Calculations on the reaction Si3H8(g) → Si2H5* + SiH3* (dissociative adsorption) at the two atoms of one dimer (bare Si and bare Si) on otherwise Cl-passivated Si(001)-(2 × 1) surface (cell area 2.36 nm²) with HSE06-D3(BJ)//r²SCAN+rVV10 (remark: its k-points omit Γ, so the gap may be too wide) yield a calculated gap between the highest occupied and lowest unoccupied levels of the unreacted thin slab (surface states included) of 1.56 eV, an E_HOMO (slab, vs. vacuum, before reaction) of -6.31 eV, a pre-reaction slab LUMO (vs. vacuum) of -4.75 eV, a calculated band gap Eg of the thin slab with surface states at the transition-state geometry of 1.65 eV and a calculated gap between the highest occupied and lowest unoccupied levels of the thin slab bearing the adsorbed products (surface states included) of 2.29 eV. With r²SCAN+rVV10, we obtain for the etch step (*Ge)2(*GeF)GeF + F2(g) → (*Ge)2GeF2 + *GeF2 (F2 breaking the Ge-Ge dimer bond) on Ge(100)-(2×1), with one F on each dimer atom (1.28 nm² cell) (remark: its k-points omit Γ, so the gap may be too wide) a calculated gap between the highest occupied and lowest unoccupied levels of the thin slab before reaction, including surface states of 1.35 eV and a calculated thin-slab band gap including surface states after the reaction step and removal of any gaseous product of 1.36 eV. Calculations on the etch step (*N)3SiF + HCl(g) → (*N)2SiClF + *NH (HCl breaking the Si-N back bond) on Si₃N₄ (amorphous, surface F: 4.3 nm⁻², surface NH: 4.3 nm⁻²) (1.16 nm² slab cell, reaction at the Si with starting bonds of 1.58 Å to F and 1.73, 1.77 and 1.80 Å to N, of which the 1.77 Å one is cleaved) with HSE06-D3(BJ)//r²SCAN+rVV10 (remark: its edge-sharing tetrahedra may be unusually reactive; one patch of a glass that a learned potential made; one site of one small amorphous model; the surface is metastable, as it has a lower form) yield a calculated gap between the highest occupied and lowest unoccupied levels of the thin slab with adsorbed products, including surface states of 4.93 eV. Calculations on the etch step HF(g) → F (on 2 In) + H (on 1 O) (HF splitting its H-F bond, starting over In and O) on clean bixbyite-type In₂O₃(111) (cell area 1.78 nm²) with HSE06-D3(BJ)//r²SCAN+rVV10 yield a calculated gap between the highest occupied and lowest unoccupied levels of the thin slab before reaction, including surface states of 2.35 eV, a HOMO level of the slab before the etch step (E_vac = 0) of -7.21 eV, an E_LUMO (slab, before reaction, vs. vacuum) of -4.86 eV and a calculated gap between the highest occupied and lowest unoccupied levels of the thin slab with adsorbed products, including surface states of 2.37 eV. Calculations on the etch step (*GeH)(*Si)2SiH + HF(g) → (*Si)2SiHF + *GeH2 (HF breaking the Si-Ge dimer bond) on H-terminated Si₀.₅Ge₀.₅(100)-(2×1) with one H per dimer atom (Si site, nearest neighbors before the step: H 1.49 Å, Si 2.35 Å, Si 2.36 Å, Ge 2.46 Å, bond broken: 2.46 Å, cell area: 1.22 nm²) with HSE06-D3(BJ)//r²SCAN+rVV10 (remark: its k-points omit Γ, so the gap may be too wide; one random arrangement of the alloy) yield a calculated gap between the highest occupied and lowest unoccupied levels of the thin slab before reaction, including surface states of 2.07 eV, a HOMO level of the slab before the etch step (E_vac = 0) of -5.26 eV, an E_LUMO (slab, before reaction, vs. vacuum) of -3.19 eV, a calculated energy gap Eg of the thin slab with its surface states at the transition state of 1.94 eV and a calculated gap between the highest occupied and lowest unoccupied levels of the thin slab with adsorbed products, including surface states of 2.11 eV. Calculations on the etch step (*O)2SiF2 + FNO(g) → (*O)SiF3 + *ONO (FNO breaking the Si-O back bond; once the site has reacted with 1 HF) on amorphous SiO₂ surface with a coverage of 4.1 OH/nm² (central Si with r(Si–F) = 1.57, 1.58 Å and r(Si–O) = 1.60, 1.61 Å before reaction, scissile bond 1.61 Å, A_cell = 1.45 nm²) with HSE06-D3(BJ)//r²SCAN+rVV10 (remark: one patch of a glass that a learned potential made; one site of one small amorphous model; the surface is metastable, as it has a lower form) yield a calculated gap between the highest occupied and lowest unoccupied levels of the thin slab before reaction, including surface states of 7.42 eV, a HOMO level of the slab before the etch step (E_vac = 0) of -8.96 eV, an E_LUMO (slab, before reaction, vs. vacuum) of -1.54 eV and a calculated gap between the highest occupied and lowest unoccupied levels of the thin slab with adsorbed products, including surface states of 4.98 eV. With HSE06-D3(BJ)//r²SCAN+rVV10, we obtain for a neutral In atom on Al's site in H-covered AlN(0001)-2×2 with N adatoms (cell area 1.00 nm²) (remark: its k-points omit Γ, so the gap may be too wide) a calculated gap of the thin slab with its surface states (with In in the top atomic layer (a covered site)) of 4.94 eV, a highest occupied level of the slab (with In in the top atomic layer (a covered site), relative to vacuum) of -6.71 eV, a lowest unoccupied level of the slab (with In in the top atomic layer (a covered site), relative to vacuum) of -1.77 eV, a calculated gap of the thin slab with its surface states (with In in the top atomic layer (a site that bears an adatom)) of 4.29 eV, a highest occupied level of the slab (with In in the top atomic layer (a site that bears an adatom), relative to vacuum) of -6.54 eV and a lowest unoccupied level of the slab (with In in the top atomic layer (a site that bears an adatom), relative to vacuum) of -2.24 eV. Calculations on the etch step CF4(g) → CF3 (on 1 O) + F (on 2 Zn) (CF4 breaking its C-F bond) on bare wz-ZnO(101̄0) slab (cell area 1.34 nm²) with r²SCAN+rVV10 yield a calculated gap between the highest occupied and lowest unoccupied levels of the thin slab before reaction, including surface states of 1.23 eV, a calculated energy gap Eg of the thin slab with its surface states at the transition state of 1.24 eV and a calculated gap between the highest occupied and lowest unoccupied levels of the thin slab with adsorbed products, including surface states of 1.26 eV. Calculations on the etch step CF3I(g) → CF3 (on 2 Mg and 1 O) + I (on 2 Mg) (CF3I breaking its C-I bond) on clean MgO(100) surface (cell area 1.41 nm²) with HSE06-D3(BJ)//r²SCAN+rVV10 yield a calculated gap between the highest occupied and lowest unoccupied levels of the thin slab before reaction, including surface states of 4.87 eV, a HOMO level of the slab before the etch step (E_vac = 0) of -6.11 eV, an E_LUMO (slab, before reaction, vs. vacuum) of -1.24 eV, a calculated energy gap Eg of the thin slab with its surface states at the transition state of 2.07 eV and a calculated gap between the highest occupied and lowest unoccupied levels of the thin slab with adsorbed products, including surface states of 3.25 eV. Calculations on the reaction H* + H* → H2(g) (recombinative desorption) at an adatom and the nearest rest atom (N-H and Al-H) on H-covered AlN(0001)-2×2 with N adatoms (cell area 1.00 nm²) with HSE06-D3(BJ)//r²SCAN+rVV10 (remark: its k-points omit Γ, so the gap may be too wide) yield a calculated gap between the highest occupied and lowest unoccupied levels of the unreacted thin slab (surface states included) of 5.09 eV, an E_HOMO (slab, vs. vacuum, before reaction) of -6.88 eV, a pre-reaction slab LUMO (vs. vacuum) of -1.79 eV, a calculated band gap Eg of the thin slab with surface states at the transition-state geometry of 3.43 eV, a calculated thin-slab band gap including surface states after the reaction and removal of any gaseous product of 3.01 eV and an E_HOMO − E_vac of the slab after the reaction step with any gaseous product removed of -5.48 eV. Calculations on the etch step (*NH)(*O)SiF2 + HF(g) + HF(g) → (*O)SiF3···*NH2 + HF(g) (HF adding across the Si-N back bond, with a second HF as the proton's relay; once the site has reacted with 1 HF) on a-Si₂N₂O with coverages of 1.7 nm⁻² for NH₂, 3.4 nm⁻² for OH and 3.4 nm⁻² for NH (before the step, the reacting Si has bonded neighbors F at 1.58 and 1.60 Å, O at 1.62 Å and N at 1.68 Å, simulation cell area 1.18 nm²) with r²SCAN+rVV10 (remark: its edge-sharing tetrahedra may be unusually reactive; one patch of a glass that a learned potential made; one site of one small amorphous model; the surface is metastable, as it has a lower form) yield a calculated thin-slab band gap including surface states after the reaction step and removal of any gaseous product of 4.44 eV.